First-principles data

Calculations on Cd2SnGeAs4 in #121 with PET-MAD-S 1.6 (machine-learned potential) (remark: without LO-TO splitting) yield an ω_max(Γ) of 256 cm⁻¹.

Calculations on Mg3CdZn4Te8 in P3m1 with PET-OMAD-S (machine-learned potential) (remark: without LO-TO splitting) yield an ω_max(Γ) of 283 cm⁻¹.

Calculations on Ta3Nb5Pt2 in #38 with DFT (PBEsol) (remark: without LO-TO splitting) yield an ω_max(Γ) of 232 cm⁻¹.

With HSE06 hybrid DFT, we obtain for Pd3Au in #139 (at 4 GPa) (remark: without LO-TO splitting) an ω_max(Γ) of 207 cm⁻¹.

With r2SCAN meta-GGA, we obtain for TiNiCuAl in #216 (at 4 GPa) (remark: without LO-TO splitting) an ω_max(Γ) of 329 cm⁻¹.

Calculations on NaLiSnF6 in #149 with DFT (PBEsol) (remark: without LO-TO splitting) yield an ω_max(Γ) of 548 cm⁻¹.

With DFT-LDA, we obtain for WMnFeAl in #216 (remark: without LO-TO splitting) an ω_max(Γ) of 365 cm⁻¹.

With PET-OMat-S (machine-learned potential), we obtain for ScInAl2N4 in R3m (remark: without LO-TO splitting) an ω_max(Γ) of 694 cm⁻¹.